DFT results

RPBE gives Cl on Cu's site in Cu3Al (Pmmn) (the 2b Cu site, with the a axis shorter than b) (remark: not checked against measurements) a defect formation energy relative to the lowest-energy Cl site at the Cu-rich limit where a native defect becomes spontaneous of 0.42 eV, a defect formation energy relative to the lowest-energy Cl site at the Al-rich limit where a native defect becomes spontaneous of 0.00 eV and a formation energy relative to the most stable Cl site, at the midpoint of the chemical potential range of 0.10 eV.

r2SCAN gives a Cl_Si center in Mo5Si3 (I4/mcm) (Si at the 8h position) (remark: not checked against measurements) a defect formation energy relative to the lowest-energy Cl site at the Mo-rich limit where a native defect becomes spontaneous of 0.00 eV, a defect formation energy relative to the lowest-energy Cl site at the Si-rich limit where a native defect becomes spontaneous of 1.62 eV and a formation energy relative to the most stable Cl site, at the midpoint of the chemical potential range of 0.21 eV.

RPBE gives a Cl_i center in PtAl2 (Fm-3m) (remark: not checked against measurements; a host atom left its site as it relaxed) a defect formation energy relative to the lowest-energy Cl site at the Pt-rich limit where a native defect becomes spontaneous of 1.55 eV, a defect formation energy relative to the lowest-energy Cl site at the Al-rich limit where a native defect becomes spontaneous of 2.95 eV and a formation energy relative to the most stable Cl site, at the midpoint of the chemical potential range of 2.25 eV.

RPBE gives Cl on Al's site in Al3Ti (I4/mmm) (the 2b Al site, D022 structure) (remark: not checked against measurements) a defect formation energy relative to the lowest-energy Cl site at the Al-rich limit where a native defect becomes spontaneous of 0.54 eV, a defect formation energy relative to the lowest-energy Cl site at the Ti-rich limit where a native defect becomes spontaneous of 0.00 eV and a formation energy relative to the most stable Cl site, at the midpoint of the chemical potential range of 0.00 eV.

RPBE gives a Cl_Si center in MoSi2 (I4/mmm) (remark: not checked against measurements) a defect formation energy relative to the lowest-energy Cl site at the Mo-rich limit where a native defect becomes spontaneous of 0.00 eV, a defect formation energy relative to the lowest-energy Cl site at the Si-rich limit where a native defect becomes spontaneous of 2.19 eV and a formation energy relative to the most stable Cl site, at the midpoint of the chemical potential range of 0.00 eV.

r2SCAN gives a Cl-on-Al substitution in Al8Mo3 (#12) (Al sublattice 4i, first neighbor Mo, first-neighbor distance 2.55 Å, cell choice β = 101°) (remark: not checked against measurements) a defect formation energy relative to the lowest-energy Cl site at the Al-rich limit where a native defect becomes spontaneous of 2.99 eV, a defect formation energy relative to the lowest-energy Cl site at the Mo-rich limit where a native defect becomes spontaneous of 0.47 eV and a formation energy relative to the most stable Cl site, at the midpoint of the chemical potential range of 1.08 eV.

PBEsol predicts that interstitial Cl in Al2Sc (Fd-3m) (remark: not checked against measurements) has a defect formation energy relative to the lowest-energy Cl site at the Al-rich limit where a native defect becomes spontaneous of 1.44 eV, a defect formation energy relative to the lowest-energy Cl site at the Sc-rich limit where a native defect becomes spontaneous of 1.37 eV and a formation energy relative to the most stable Cl site, at the midpoint of the chemical potential range of 0.89 eV.

RPBE predicts that a Cl_i center in Ag (Fm-3m) (remark: not checked against measurements) has a ΔEf relative to the most stable Cl site of 1.67 eV.

PBEsol gives off-center Cl on Al's site in Cu2Al3 (P-3m1) (the 2d Al site) (remark: not checked against measurements) a defect formation energy relative to the lowest-energy Cl site at the Cu-rich limit where a native defect becomes spontaneous of 0.00 eV, a defect formation energy relative to the lowest-energy Cl site at the Al-rich limit where a native defect becomes spontaneous of 0.63 eV and a formation energy relative to the most stable Cl site, at the midpoint of the chemical potential range of 0.30 eV.

PBEsol gives off-center Cl on Al's site in Al5W (P6322) (the 6g Al site) (remark: not checked against measurements) a defect formation energy relative to the lowest-energy Cl site at the Al-rich limit where a native defect becomes spontaneous of 1.11 eV, a defect formation energy relative to the lowest-energy Cl site at the W-rich limit where a native defect becomes spontaneous of 0.00 eV and a formation energy relative to the most stable Cl site, at the midpoint of the chemical potential range of 0.00 eV.

r2SCAN gives chlorine displaced off-center from the silicon lattice site in CaSi (Cmcm) (remark: not checked against measurements) a defect formation energy relative to the lowest-energy Cl site at the Ca-rich limit where a native defect becomes spontaneous of 0.00 eV, a defect formation energy relative to the lowest-energy Cl site at the Si-rich limit where a native defect becomes spontaneous of 0.77 eV and a formation energy relative to the most stable Cl site, at the midpoint of the chemical potential range of 0.00 eV.

PBEsol gives interstitial Cl in Mo (Im-3m) (remark: not checked against measurements; may not be converged with the cell's size) a ΔEf relative to the most stable Cl site of 3.02 eV.

r2SCAN gives chlorine displaced off-center from the aluminum lattice site in CuAl (C2/m) (Al(4i) site with dNN = 2.50 Å (to Cu), cell angle β = 125°) (remark: not checked against measurements) a defect formation energy relative to the lowest-energy Cl site at the Cu-rich limit where a native defect becomes spontaneous of 0.01 eV, a defect formation energy relative to the lowest-energy Cl site at the Al-rich limit where a native defect becomes spontaneous of 0.62 eV and a formation energy relative to the most stable Cl site, at the midpoint of the chemical potential range of 0.17 eV.

PBEsol gives a Cl_i center in NiSi (Pnma) (remark: not checked against measurements; a host atom left its site as it relaxed) a defect formation energy relative to the lowest-energy Cl site at the Ni-rich limit where a native defect becomes spontaneous of 3.56 eV, a defect formation energy relative to the lowest-energy Cl site at the Si-rich limit where a native defect becomes spontaneous of 2.00 eV and a formation energy relative to the most stable Cl site, at the midpoint of the chemical potential range of 2.53 eV.

RPBE gives chlorine displaced off-center from the aluminum lattice site in Al4Ca (I4/mmm) (Al 4d site) (remark: not checked against measurements) a defect formation energy relative to the lowest-energy Cl site at the Al-rich limit where a native defect becomes spontaneous of 0.88 eV, a defect formation energy relative to the lowest-energy Cl site at the Ca-rich limit where a native defect becomes spontaneous of 0.27 eV and a formation energy relative to the most stable Cl site, at the midpoint of the chemical potential range of 0.27 eV.

r2SCAN predicts that a Cl_i center in PtAl (P213) (remark: not checked against measurements; a host atom left its site as it relaxed; may not be converged with the cell's size) has a defect formation energy relative to the lowest-energy Cl site at the Pt-rich limit where a native defect becomes spontaneous of 3.05 eV, a defect formation energy relative to the lowest-energy Cl site at the Al-rich limit where a native defect becomes spontaneous of 4.07 eV and a formation energy relative to the most stable Cl site, at the midpoint of the chemical potential range of 3.08 eV.

PBEsol predicts that off-center Cl on Mo's site in Mo3Si (Pm-3n) (remark: not checked against measurements) has a defect formation energy relative to the lowest-energy Cl site at the Mo-rich limit where a native defect becomes spontaneous of 1.33 eV, a defect formation energy relative to the lowest-energy Cl site at the Si-rich limit where a native defect becomes spontaneous of 0.00 eV and a formation energy relative to the most stable Cl site, at the midpoint of the chemical potential range of 0.00 eV.

RPBE gives a Cl-on-Al substitution in AuAl (#11) (2e Al sublattice, 1st-neighbour Au at 2.59 Å, β = 92°) (remark: not checked against measurements; may depend on the cell's size) a defect formation energy relative to the lowest-energy Cl site at the Au-rich limit where a native defect becomes spontaneous of 0.23 eV, a defect formation energy relative to the lowest-energy Cl site at the Al-rich limit where a native defect becomes spontaneous of 1.95 eV and a formation energy relative to the most stable Cl site, at the midpoint of the chemical potential range of 1.09 eV.

PBEsol gives a Cl_Lu center in Al2Lu (Fd-3m) (remark: not checked against measurements) a defect formation energy relative to the lowest-energy Cl site at the Al-rich limit where a native defect becomes spontaneous of 0.00 eV, a defect formation energy relative to the lowest-energy Cl site at the Lu-rich limit where a native defect becomes spontaneous of 1.56 eV and a formation energy relative to the most stable Cl site, at the midpoint of the chemical potential range of 0.03 eV.

r2SCAN predicts that Cl on Ru's site in RuAl (Pm-3m) (remark: not checked against measurements) has a defect formation energy relative to the lowest-energy Cl site at the Ru-rich limit where a native defect becomes spontaneous of 0.30 eV, a defect formation energy relative to the lowest-energy Cl site at the Al-rich limit where a native defect becomes spontaneous of 0.00 eV and a formation energy relative to the most stable Cl site, at the midpoint of the chemical potential range of 0.00 eV.

RPBE gives chlorine displaced off-center from the titanium lattice site in TiSi2 (Cmcm) (remark: not checked against measurements) a defect formation energy relative to the lowest-energy Cl site at the Ti-rich limit where a native defect becomes spontaneous of 3.38 eV, a defect formation energy relative to the lowest-energy Cl site at the Si-rich limit where a native defect becomes spontaneous of 0.10 eV and a formation energy relative to the most stable Cl site, at the midpoint of the chemical potential range of 1.74 eV.

r2SCAN predicts that a Cl_i center in Ta2Si (I4/mcm) (remark: not checked against measurements) has a defect formation energy relative to the lowest-energy Cl site at the Ta-rich limit where a native defect becomes spontaneous of 3.79 eV, a defect formation energy relative to the lowest-energy Cl site at the Si-rich limit where a native defect becomes spontaneous of 2.70 eV and a formation energy relative to the most stable Cl site, at the midpoint of the chemical potential range of 1.68 eV.

RPBE gives a Cl_La center in Al2La (Fd-3m) (remark: not checked against measurements) a defect formation energy relative to the lowest-energy Cl site at the Al-rich limit where a native defect becomes spontaneous of 0.00 eV, a defect formation energy relative to the lowest-energy Cl site at the La-rich limit where a native defect becomes spontaneous of 1.33 eV and a formation energy relative to the most stable Cl site, at the midpoint of the chemical potential range of 0.00 eV.

r2SCAN predicts that chlorine displaced off-center from the tantalum lattice site in Al3Ta (I4/mmm) (Strukturbericht D0_22) (remark: not checked against measurements) has a defect formation energy relative to the lowest-energy Cl site at the Al-rich limit where a native defect becomes spontaneous of 0.00 eV, a defect formation energy relative to the lowest-energy Cl site at the Ta-rich limit where a native defect becomes spontaneous of 0.32 eV and a formation energy relative to the most stable Cl site, at the midpoint of the chemical potential range of 0.00 eV.

RPBE gives a Cl_i center in CuAl2 (I4/mcm) (remark: not checked against measurements) a defect formation energy relative to the lowest-energy Cl site at the Cu-rich limit where a native defect becomes spontaneous of 0.36 eV, a defect formation energy relative to the lowest-energy Cl site at the Al-rich limit where a native defect becomes spontaneous of 0.00 eV and a formation energy relative to the most stable Cl site, at the midpoint of the chemical potential range of 0.17 eV.

RPBE gives a Cl-on-Al substitution in Al3Ni (#62) (crystallographic Al site with multiplicity 4 and Wyckoff letter c) (remark: not checked against measurements) a defect formation energy relative to the lowest-energy Cl site at the Al-rich limit where a native defect becomes spontaneous of 0.64 eV, a defect formation energy relative to the lowest-energy Cl site at the Ni-rich limit where a native defect becomes spontaneous of 0.00 eV and a formation energy relative to the most stable Cl site, at the midpoint of the chemical potential range of 0.00 eV.

r2SCAN gives chlorine displaced off-center from the aluminum lattice site in Al2Ca (Fd-3m) (remark: not checked against measurements) a defect formation energy relative to the lowest-energy Cl site at the Al-rich limit where a native defect becomes spontaneous of 0.73 eV, a defect formation energy relative to the lowest-energy Cl site at the Ca-rich limit where a native defect becomes spontaneous of 0.00 eV and a formation energy relative to the most stable Cl site, at the midpoint of the chemical potential range of 0.00 eV.

PBEsol predicts that a Cl-on-Rh substitution in Rh2Si (#62) (4c rhodium site, first neighbor a silicon atom 2.47 Å away) (remark: not checked against measurements) has a defect formation energy relative to the lowest-energy Cl site at the Rh-rich limit where a native defect becomes spontaneous of 2.19 eV, a defect formation energy relative to the lowest-energy Cl site at the Si-rich limit where a native defect becomes spontaneous of 0.00 eV and a formation energy relative to the most stable Cl site, at the midpoint of the chemical potential range of 0.12 eV.

PBEsol gives Cl on Al's site in NiAl (Pm-3m) (remark: not checked against measurements) a defect formation energy relative to the lowest-energy Cl site at the Ni-rich limit where a native defect becomes spontaneous of 0.00 eV, a defect formation energy relative to the lowest-energy Cl site at the Al-rich limit where a native defect becomes spontaneous of 1.25 eV and a formation energy relative to the most stable Cl site, at the midpoint of the chemical potential range of 0.26 eV.

r2SCAN predicts that a Cl-on-Al substitution in Ni5Al3 (#65) (Wyckoff 4j Al site, lattice parameter a smaller than b) (remark: not checked against measurements) has a defect formation energy relative to the lowest-energy Cl site at the Ni-rich limit where a native defect becomes spontaneous of 0.00 eV, a defect formation energy relative to the lowest-energy Cl site at the Al-rich limit where a native defect becomes spontaneous of 0.23 eV and a formation energy relative to the most stable Cl site, at the midpoint of the chemical potential range of 0.00 eV.

RPBE predicts that a Cl_Co center in CoSi2 (Fm-3m) (remark: not checked against measurements) has a defect formation energy relative to the lowest-energy Cl site at the Co-rich limit where a native defect becomes spontaneous of 0.26 eV, a defect formation energy relative to the lowest-energy Cl site at the Si-rich limit where a native defect becomes spontaneous of 0.00 eV and a formation energy relative to the most stable Cl site, at the midpoint of the chemical potential range of 0.00 eV.

RPBE predicts that interstitial Cl in Hf2Si (I4/mcm) (remark: not checked against measurements) has a defect formation energy relative to the lowest-energy Cl site at the Hf-rich limit where a native defect becomes spontaneous of 4.08 eV, a defect formation energy relative to the lowest-energy Cl site at the Si-rich limit where a native defect becomes spontaneous of 1.18 eV and a formation energy relative to the most stable Cl site, at the midpoint of the chemical potential range of 2.05 eV.